{"compound": "strontium manganese iridium arsenide (SrMnIrAs2)", "space_group": "F222", "system": "uniaxial [001] strain of +0.8%", "method": "optPBE-vdW", "net spin moment [Bohr magnetons per atom]": 0.00}
{"compound": "Cu6CoNi", "space_group": "P-6m2", "method": "GGA-PBEsol", "enthalpy of formation [eV atom⁻¹]": 0.05}